Calculated properties

Q: What does DFT (r2SCAN) give for O at an interstitial site in low-density amorphous InGaZnO4, ρ = 5.24 g cm⁻³ (at a site where it rests at charge 0 as a peroxide ion, with O bonded to Ga at 1.91 Å, Ga at 1.95 Å, and O bonded to In at 2.17 Å, Fermi level at the conduction band minimum, against ½O2) (remark: a learned potential made the glass; not checked against measurements, and a related check on crystals missed; one site in one model)?
A: The defect formation energy E^f[X^q] for q = -2 is -0.83 eV.

Task: estimate the optB88-vdW//rev-vdW-DF2 result for CH3CHOH adsorbed on Ir(111) precovered with 7.8 Cl per nm² (1.03 nm² cell) (remark: the same calculation in rev-vdW-DF2 missed its lab check on clean surfaces; the search may have missed a lower arrangement of the layer).
Answer: formation energy referenced to gas-phase CH4, H2O and H2 1.82 eV and change in adsorption energy relative to the clean surface (positive = weaker binding) 0.71 eV

Q: What does optB88-vdW//rev-vdW-DF2 give for SiH3 adsorbed on Co/Si-terminated CoSi(100) precovered with 3.4 CH2CHCH2 per nm² (1.17 nm² cell) (remark: the same calculation in rev-vdW-DF2 missed its lab check on clean surfaces; the layer rearranges into a higher form than its reference, and a lower one may exist)?
A: The formation energy relative to SiH4(g) and H2(g) is -0.66 eV and the change in adsorption energy relative to the clean surface (positive = weaker binding) is 0.36 eV.

Task: estimate the optB88-vdW//rev-vdW-DF2 result for PF2 adsorbed on Al/Ru-terminated RuAl(110) (remark: the same calculation in rev-vdW-DF2 missed its lab check).
Answer: formation energy referenced to gas-phase HF, PH3 and H2 -3.08 eV

Task: estimate the DFT (r2SCAN) result for interstitial H near the Si(001)/HfSiO4 interface (4.1 Å into the amorphous HfSiO4 from interface 2, the lower (001) face of Si against HfSiO4, bonded to 1 O at charge +1, bonded to 1 Hf + 1 Si at charge -1, Fermi level at the VBM of Si, against H2 molecules) (remark: one site in one model; not checked against measurements).
Answer: E^f (q = -1) 1.29 eV

Task: estimate the hybrid DFT (HSE06) result for interstitial oxygen near the interface between amorphous La2O3 and the underlying amorphous SiO2 (4.8 Å into the amorphous SiO2 from interface 2, bonded to 1 O + 1 Si at charge 0, bonded to 2 Si at charge -2, Fermi level at the VBM of amorphous La2O3, against O2 molecules) (remark: one site in one model; includes a wider rearrangement of the stack; the defect moves or rebonds away from this site; not converged with the cell's size; its depth differs with its charge; not checked against measurements).
Answer: E^f (q = -2) 2.76 eV

Q: What does r2SCAN+rVV10//rev-vdW-DF2 give for CH3NC(CH2)NCH3 adsorbed on Al/Cu-terminated θ-CuAl2(101) (remark: the same calculation in rev-vdW-DF2 missed its lab check)?
A: The formation energy referenced to gas-phase CH4, NH3 and H2 is 4.26 eV.

Task: estimate the HISS result for an O vacancy near the interface of Al2O3 on Ga-terminated GaAs(001) (4.7 Å into the amorphous Al2O3 from interface 2, the lower cation-terminated (001) face of GaAs against Al2O3, at a site bonded to 4 Al, Fermi level at the VBM of GaAs, against O2 molecules) (remark: one site in one model; includes a wider rearrangement of the stack; not converged with the cell's size; a lower structure may be missing; not checked against measurements).
Answer: E^f (q = +2) 3.96 eV

Task: estimate the hybrid DFT (HSE06) result for interstitial O near the interface of amorphous ZrO2 on amorphous Al2O3 (2.7 Å into the amorphous ZrO2 from interface 1, bonded to 1 Al + 1 O at charge +2, bonded to 3 Al at charge -2, Fermi level at the VBM of amorphous ZrO2, against O2 molecules) (remark: one site in one model; includes a wider rearrangement of the stack; not converged with the cell's size; its depth differs with its charge; not checked against measurements).
Answer: E^f (q = -1) 3.04 eV and E^f (q = -2) 4.45 eV

Task: estimate the HISS result for interstitial Si near the interface of Si4O5N2 on Si(001) (0.3 Å into the amorphous Si4O5N2 from interface 1, bonded to 1 N + 3 Si at charge +2, bonded to 1 O + 2 Si at charge -2, Fermi level at the VBM of Si, against Si) (remark: one site in one model; includes a wider rearrangement of the stack; the defect moves or rebonds away from this site; not converged with the cell's size; not checked against measurements).
Answer: E^f (q = +2) 1.19 eV and E^f (q = +1) 1.58 eV

Q: What does RPBE//rev-vdW-DF2 give for cyclo[C(CH3)(SiCl)CHCHCHCH] adsorbed on Si-terminated HfSi(210) (axes b < c < a) (remark: the same calculation in rev-vdW-DF2 missed its lab check; some starts fell apart, so it may be short-lived)?
A: The energy of formation from CH4(g), SiH4(g), HCl(g) and H2(g) is 6.22 eV.

Q: What does hybrid DFT (HSE06) give for gallium on the silicon site near the interface of Si3N4 on polar-face Al0.25Ga0.75N (3.7 Å into the amorphous Si3N4 from interface 2, the N face, (000-1), of Al0.25Ga0.75N against Si3N4, at a site bonded to 4 N, Fermi level at the VBM of Al0.25Ga0.75N, against α-Ga and Si) (remark: one site in one model; a hybrid's energy for a metal is a doubtful reference; not checked against measurements)?
A: The E^f (q = -1) is 3.01 eV.

Task: estimate the r2SCAN+rVV10//rev-vdW-DF2 result for NH2NH on the (0001) face of ruthenium precovered by N,N′-dimethylacetamidinate at 3.1 per nm² (1.59 nm² cell, Me-amd: N,N'-dimethylacetamidinate) (remark: the same calculation in rev-vdW-DF2 missed its lab check on clean surfaces).
Answer: formation energy relative to NH3(g) and H2(g) 0.96 eV

Task: estimate the rev-vdW-DF2 result for CCCHCO on Rh(100) (remark: this method missed its lab check).
Answer: formation energy referenced to gas-phase CH4, H2O and H2 4.79 eV

Q: What does DFT (r2SCAN) give for a Si vacancy near the interface of SiO2 on the polar faces of 4H-SiC (model 3) (3.2 Å into the 4H-SiC from interface 1, the Si face, (0001), of 4H-SiC against SiO2, at a site bonded to 4 C, Fermi level at the VBM of 4H-SiC, against Si) (remark: one site in one model; not checked against measurements)?
A: The E^f (q = -1) is 8.20 eV, the E^f (q = -2) is 9.78 eV, the E^f (q = -3) is 12.21 eV and the E^f (q = -4) is 15.15 eV.

Task: estimate the HISS result for the Hf_Si point defect near the HfO2/Si(001) interface (1.3 Å into the Si from interface 2, the lower (001) face of Si against HfO2, at a site bonded to 4 Si, Fermi level at the VBM of Si, against hcp Hf and Si) (remark: one site in one model; includes a wider rearrangement of the stack; its depth differs with its charge; a hybrid's energy for a metal is a doubtful reference; not checked against measurements).
Answer: E^f (q = +1) 2.07 eV